DFT results

## GaAs, H interstitial (H_i), charge 0, spin 1/2, about C3v symmetry, nucleus: As with 4 Ga at 2.43 to 2.45 Å, 4.58 Å from the atom with the most spin, mean of 3 alike
PBEsol on HSE06 geometries results
remark: this charge is never the stable one
⁷⁵As nuclear quadrupole coupling constant: -10.6 MHz
spin density integrated over the atom's Voronoi cell: 0.027 electrons